First-principles data

C26H14Cl2N2O4 (P-1); r2SCAN+rVV10; field gradient Vzz (N): 2.37 ×10²¹ V/m²; field gradient's asymmetry (N): 0.82; quadrupole coupling size (N): 1.17 MHz; highest NQR line (N): 1.12 MHz; field gradient Vzz (Cl): 34.5 ×10²¹ V/m²; field gradient's asymmetry (Cl): 0.12
pentlandite-type Co8RhS8; r2SCAN meta-GGA; field gradient Vzz (Co): -3.23 ×10²¹ V/m²; field gradient's asymmetry (Co): 0.16; quadrupole coupling size (Co): 32.8 MHz; highest NQR line (Co): 7.01 MHz; field gradient Vzz (Rh): 0.30 ×10²¹ V/m²; field gradient's asymmetry (Rh): 0.00